Simulation summary

the Al(CH3)2Cl* + NiCl2* → Al(CH3)2Cl2* + NiCl* step on the (110) surface of NiAl with mixed Al/Ni termination was studied in rev-vdW-DF2 (remark: further bonds break past the saddle), where its Ni-Cl separation at the saddle point for the dissociating bond equals 3.37 Å, its Al-Cl bond length in the transition state (forming bond) equals 2.72 Å, its magnitude of the TS imaginary frequency with the slab atoms held fixed equals 68 cm^-1, its total net Bader charge of the adsorbed species in the TS geometry equals -1.98 e and its ZPE correction to E_a,fwd equals 0.00 eV.